## CaPd4Au8 (space group C2/m), neutral Au interstitial, 26-atom cell
BLYP results
density of states within about 0.4 eV of the Fermi energy: 0.356 states/eV per atom

## Nb$_2$CrRuN$_2$ (space group No. 99), neutral N vacancy (next to 1 Cr and 5 Nb), 24-atom host supercell
HSE06 results
density of states within about 0.4 eV of the Fermi energy: 0.301 states/eV per atom
spin polarization around the Fermi energy: 6.08 %
net magnetic moment of the simulation cell (spin only): 7.161 μB
largest atomic spin magnetic moment: 3.115 μB

## NiAs-type TiSe (space group P63/mmc), Cr substituting for Ti, 1 in 18
PBEsol results
density of states within about 0.4 eV of the Fermi energy: 0.662 states/eV per atom
spin polarization around the Fermi energy: 4.68 %
net magnetic moment of the simulation cell (spin only): 1.879 μB
largest atomic spin magnetic moment: 2.728 μB

## Pd5Zn6 (space group C2/m), Pt substituting for Pd (site 3 of 3), 1 in 15
LDA results
density of states within about 0.4 eV of the Fermi energy: 0.296 states/eV per atom

## Ca$_4$Mg$_3$ (space group No. 148), neutral Ca interstitial, 28-atom host supercell
AM05 results
density of states within about 0.4 eV of the Fermi energy: 0.903 states/eV per atom

## Ru$_2$CoAl$_3$ (space group No. 69), substitutional Pt on the Al site (next to 2 Co and 6 Ru), on 1 of 12 sublattice sites
r2SCAN results
density of states within about 0.4 eV of the Fermi energy: 0.527 states/eV per atom

## YAu$_2$Si$_2$ (space group No. 139), substitutional As on the Si site, on 1 of 10 sublattice sites
rMS-RPBEl results
density of states within about 0.4 eV of the Fermi energy: 0.243 states/eV per atom

## ZrRh$_8$Sb$_2$ (space group No. 71), neutral Zr interstitial, 33-atom host supercell
r2SCAN results
remark: doubtful: the average over energy may be far from the value at the Fermi level itself, and can even change the other way
density of states within about 0.4 eV of the Fermi energy: 0.716 states/eV per atom

## MgZr$_3$N (space group No. 47), neutral O at an interstitial site, 30-atom host supercell
r2SCAN results
density of states within about 0.4 eV of the Fermi energy: 0.569 states/eV per atom

## Zr$_4$Au$_3$In (space group No. 123), neutral In-on-Zr antisite defect, 32-atom host supercell
HSE06 results
density of states within about 0.4 eV of the Fermi energy: 0.742 states/eV per atom

## NbPd$_2$ (space group No. 71), substitutional W on the Nb site, with 20% tungsten
r2SCAN+SOC results
density of states within about 0.4 eV of the Fermi energy: 0.587 states/eV per atom

## Fe$_8$Al (space group No. 139), neutral Al-on-Fe antisite defect (next to 2 Al and 12 Fe), 27-atom host supercell
LDA results
density of states within about 0.4 eV of the Fermi energy: 0.957 states/eV per atom
spin polarization around the Fermi energy: -6.03 %
largest atomic spin magnetic moment: 2.301 μB

## TaNbCo$_3$Al$_3$ (space group No. 99)
r2SCAN+rVV10 results
density of states within about 0.4 eV of the Fermi energy: 0.610 states/eV per atom
spin polarization around the Fermi energy: -8.78 %
largest atomic spin magnetic moment: 1.397 μB

## TiZnIn$_2$ (space group No. 123)
r2SCAN+rVV10 results
density of states within about 0.4 eV of the Fermi energy: 0.346 states/eV per atom

## Heusler Co$_2$FeSi, substitutional Li on the Si site, on 1 of 8 sublattice sites
HSE06 results
density of states within about 0.4 eV of the Fermi energy: 0.142 states/eV per atom
spin polarization around the Fermi energy: 68.99 %
net magnetic moment of the simulation cell (spin only): 45 μB
largest atomic spin magnetic moment: 3.247 μB

## ordered Hf$_3$Zr$_{0.5}$Ti$_{0.5}$N (space group No. 225)
r2SCAN results
density of states within about 0.4 eV of the Fermi energy: 0.859 states/eV per atom
Voigt–Reuss–Hill shear modulus: 85.25 GPa
isotropic Young's modulus in the Voigt–Reuss–Hill (VRH) scheme: 215.3 GPa
energy relative to the composition-weighted average of Hf$_3$ZrN and Hf$_3$TiN in their Pm$\bar{3}$m forms: 9.107 meV atom⁻¹
ν$_H$: 0.263
longitudinal sound velocity v$_l$ (polycrystalline): 4.808 km s⁻¹